Computed values

## Al₂Ag₂Se₃S (C2, No. 5), vacant S site
r2SCAN with HSE06 band edges results
emission FWHM at room temperature for hole capture in charge state -1: 0.32 eV

## InTi₃N (Pm-3m, No. 221), neutral vacant Ti site, μ_Ti at the Ti-rich limit
r2SCAN meta-GGA results
E_f (unrelaxed): 1.64 eV
ΔM_net: 2 μ_B

## K4Ge(P2S6)2 (C2/c), (110) surface, ending in S over K and 2 S
r2SCAN+rVV10 results
Δz of surface S (positive away from the slab center): -0.10 Å

## 2H-WTe2 (P63/mmc), Te vacancy, in the growth that favours it most
r2SCAN+rVV10 with HSE06 band edges results
midgap formation energy: 2.76 eV

## double perovskite strontium yttrium niobate, (001) surface plane, terminated by 2 O, with YNb beneath, from the bulk band edges
r2SCAN meta-GGA results
ionisation energy: 5.90 eV

## ZnCa₂N₂ (I4/mmm, No. 139), (101) surface plane, Ca-terminated, with N beneath
r2SCAN meta-GGA results
calculated surface band gap: 0.67 eV

## SrZn₂As₂O₈ (P2₁/c, No. 14), Mn-for-Zn substitution, 4e site at (0.43, 0.07, 0.72), most favorable growth conditions for the defect
r2SCAN with HSE06 band edges results
remark: further charges may be stable
formation energy at the VBM for charge state +3: -2.75 eV
formation energy at the VBM for charge state +2: -3.29 eV
formation energy at the VBM for charge state +1: -2.23 eV
formation energy at the VBM for charge state 0: 2.04 eV
formation energy at the VBM for charge state -1: 4.59 eV

## BiSb3S6 (P21/m), (001) surface, ending in S over S and Sb, from the bulk band edges
r2SCAN+rVV10 results
CBM depth below vacuum: 5.11 eV

## Ga₅P₃Se₃ (Pmm2, No. 25), vacant Se site, site multiplicity 1, Wyckoff letter b, coordinates 0, 0.5, 0.26
DD-RSH-CAM results
(2+/0) transition level above the valence band: 0.08 eV
(2+/0) transition level below the conduction band: 1.73 eV
(0/−) acceptor level above the valence band: 1.28 eV
(0/−) acceptor level below the conduction band: 0.52 eV
(−/2−) double acceptor level above the valence band: 1.69 eV
(−/2−) double acceptor level below the conduction band: 0.11 eV

## LiSeF5 (Cc), Li vacancy
r2SCAN with HSE06 band edges results
remark: further charges may be stable
number of unpaired spins in charge state 0: 1
number of unpaired spins in charge state -1: 0.00

## zirconium(IV) silicate (I4₁/amd, No. 141), diffusion of interstitial N, zircon-type, 3+ charge state
HSE06 hybrid DFT results
E_mig for 3D diffusion: 2.68 eV

## PbCs₄O₃ (P2₁, No. 4), (001) surface plane, O-terminated, with Cs beneath, from the bulk band edges
HSE06 hybrid DFT results
CBM depth below vacuum: -0.04 eV